Simulation summary

When an O atom (bonded to 1 In, 2 Ga and 1 Zn; 2.79 Å from the defect) at an O vacancy holding one H (charge +1; as H on metal; the missing O was bonded to 2 Ga and 1 Zn; nearest metals Ga at 1.8 Å, Ga at 2.0 Å, Zn at 2.7 Å, Zn at 2.9 Å and Zn at 3.2 Å) in a-InGaZnO₄ model prepared by cooling at 3 K/ps is calculated with LAK on r2SCAN geometries (remark: such values missed their lab check; a learned potential made the glass), the C_Q (e²qQ/h) of ¹⁷O is 2.10 MHz.
When an O atom (bonded to 1 In, 1 Ga and 2 Zn; 3.58 Å from the defect) at interstitial H (charge -1; as a hydroxyl; nearest metals Zn at 2.3 Å, Zn at 2.4 Å, Ga at 2.4 Å, Zn at 2.7 Å and Zn at 2.9 Å) in amorphous In-Ga-Zn oxide (In:Ga:Zn = 1:3:6) is calculated with DFT (r2SCAN) (remark: such values missed their lab check; a learned potential made the glass; metals trap two of the electrons, and in HSE06 such forms are almost never as stable as charge +1), the C_Q (e²qQ/h) of ¹⁷O is -1.12 MHz and the η_Q is 0.73.
When an O atom (bonded to 2 In and 1 Zn; to 2 In and 2 Zn without the defect; 1.46 Å from the defect) at interstitial H (charge -1; as a hydroxyl; nearest metals Zn at 2.3 Å, Zn at 2.4 Å, In at 2.5 Å, In at 2.7 Å and In at 3.3 Å) in amorphous In-Ga-Zn-O (In:Ga:Zn = 2:1:2) is calculated with DFT (r2SCAN) (remark: such values missed their lab check; a learned potential made the glass; metals trap two of the electrons, and in HSE06 such forms are almost never as stable as charge +1; includes a lasting rearrangement of the glass), the C_Q (e²qQ/h) of ¹⁷O is 3.24 MHz and the η_Q is 0.80.
We ran HSE06 on r2SCAN geometries on an O atom (bonded to 2 In, 1 Ga and 1 Zn at 1.93 to 2.17 Å) in amorphous In-Ga-Zn oxide (In:Ga:Zn = 4:2:3) (defect-free, quenched sample 6) (remark: such values missed their lab check; a learned potential made the glass; the sign means little, as η is near 1) and found that its C_Q (e²qQ/h) of ¹⁷O is 2.44 MHz.
When an O atom (bonded to 2 In and 2 Zn; 3.31 Å from the defect) at an O vacancy (charge 0; the missing O was bonded to 2 In, 1 Ga and 1 Zn; nearest metals Ga at 1.8 Å, In at 2.1 Å, In at 2.1 Å, Zn at 2.5 Å and Ga at 3.5 Å) in amorphous In-Ga-Zn-O (In:Ga:Zn = 5:1:3) is calculated with DFT (r2SCAN) (remark: such values missed their lab check; a learned potential made the glass), the C_Q (e²qQ/h) of ¹⁷O is 3.92 MHz and the η_Q is 0.41.
When an O atom (bonded to 2 In and 1 Ga at 1.86 to 2.15 Å) in amorphous In-Ga-Zn-O (In:Ga:Zn = 3:1:2) (pristine structure from quench run 5) is calculated with DFT (r2SCAN) (remark: such values missed their lab check; a learned potential made the glass), the C_Q (e²qQ/h) of ¹⁷O is 5.62 MHz and the η_Q is 0.63.
When an O atom (bonded to 1 In and 2 Ga; 2.20 Å from the defect) at an O vacancy holding one H (charge +1; as H on metal; the missing O was bonded to 1 In, 2 Ga and 1 Zn; nearest metals Ga at 2.0 Å, Ga at 2.2 Å, Zn at 2.2 Å, In at 2.6 Å and Ga at 2.9 Å) in amorphous In-Ga-Zn-O (In:Ga:Zn = 2:3:1) is calculated with HSE06 on r2SCAN geometries (remark: such values missed their lab check; a learned potential made the glass; includes a lasting rearrangement of the glass), the C_Q (e²qQ/h) of ¹⁷O is 6.35 MHz.
When an O atom (bonded to 3 In; 2.85 Å from the defect) at an O vacancy holding one H (charge -1; as H on metal; the missing O was bonded to 3 In; nearest metals In at 2.1 Å, In at 2.1 Å, In at 3.1 Å, In at 3.6 Å and Ga at 3.7 Å) in amorphous In-Ga-Zn-O (In:Ga:Zn = 10:1:1) is calculated with HSE06 on r2SCAN geometries (remark: such values missed their lab check; a learned potential made the glass; it may ionize in a larger cell; metals trap two of the electrons, and in HSE06 such forms are almost never as stable as charge +1; includes a lasting rearrangement of the glass), the C_Q (e²qQ/h) of ¹⁷O is 5.89 MHz.
We ran LAK on r2SCAN geometries on an O atom (bonded to 1 Ga and 2 Zn; 3.01 Å from the defect) at interstitial H (charge -1; as a hydroxyl; nearest metals Ga at 2.3 Å, Zn at 2.5 Å, Zn at 2.8 Å, Zn at 2.9 Å and Zn at 3.0 Å) in amorphous GaZnO_x (Ga/Zn = 1/1) (remark: such values missed their lab check; a learned potential made the glass; metals trap two of the electrons, and in HSE06 such forms are almost never as stable as charge +1; includes a lasting rearrangement of the glass) and found that its C_Q (e²qQ/h) of ¹⁷O is 4.70 MHz.
When an O atom (bonded to 3 Ga at 1.84 to 2.15 Å) in amorphous Ga₂O₃ (a-Ga₂O₃) (pristine structure from quench run 4) is calculated with DFT (r2SCAN) (remark: such values missed their lab check; a learned potential made the glass), the C_Q (e²qQ/h) of ¹⁷O is 4.22 MHz and the η_Q is 0.73.
When an O atom (bonded to 3 Ga; 3.80 Å from the defect) at interstitial H (charge -1; as a hydroxyl; nearest metals Ga at 2.4 Å, In at 2.4 Å, Ga at 2.6 Å, Ga at 2.7 Å and Ga at 3.3 Å) in amorphous In-Ga-Zn-O (In:Ga:Zn = 1:4:1) is calculated with LAK on r2SCAN geometries (remark: such values missed their lab check; a learned potential made the glass; metals trap two of the electrons, and in HSE06 such forms are almost never as stable as charge +1; includes a lasting rearrangement of the glass), the C_Q (e²qQ/h) of ¹⁷O is 4.27 MHz.
We ran DFT (r2SCAN) on an O atom (bonded to 2 In and 2 Zn; 2.93 Å from the defect) at an O vacancy holding two H (charge 0; as two H on metals; the missing O was bonded to 1 In and 3 Zn; nearest metals Zn at 2.1 Å, Zn at 2.1 Å, Zn at 2.3 Å, In at 2.3 Å and Zn at 3.2 Å) in amorphous InZnO_x (In/Zn = 1/3) (remark: such values missed their lab check; a learned potential made the glass) and found that its C_Q (e²qQ/h) of ¹⁷O is -1.06 MHz and its η_Q is 0.60.
We ran r2SCAN with semicore states on an O atom (bonded to 3 In and 1 Zn at 1.99 to 2.35 Å) in amorphous InZnO_x (In/Zn = 1/2) (pristine structure from quench run 2) (remark: such values missed their lab check; a learned potential made the glass) and found that its C_Q (e²qQ/h) of ¹⁷O is 2.16 MHz.
We ran r2SCAN with semicore states on an O atom (bonded to 2 In and 2 Ga at 1.98 to 2.10 Å) in amorphous In-Ga oxide (In:Ga = 1:1) (defect-free, quenched sample 2) (remark: such values missed their lab check; a learned potential made the glass) and found that its C_Q (e²qQ/h) of ¹⁷O is -1.78 MHz.
When an O atom (bonded to 2 In and 1 Ga; 2.92 Å from the defect) at an O vacancy holding one H (charge +1; as H on metal; the missing O was bonded to 1 In, 2 Ga and 1 Zn; nearest metals Ga at 1.8 Å, Ga at 2.1 Å, In at 2.2 Å, Zn at 2.4 Å and Zn at 3.6 Å) in amorphous In-Ga-Zn-O (In:Ga:Zn = 1:2:1) is calculated with LAK on r2SCAN geometries (remark: such values missed their lab check; a learned potential made the glass), the C_Q (e²qQ/h) of ¹⁷O is 3.92 MHz.
When an O atom (bonded to 2 Ga and 1 Zn at 1.85 to 2.05 Å) in amorphous In-Ga-Zn-O (In:Ga:Zn = 1:3:2) (pristine structure from quench run 3) is calculated with HSE06 on r2SCAN geometries (remark: such values missed their lab check; a learned potential made the glass), the C_Q (e²qQ/h) of ¹⁷O is 3.97 MHz.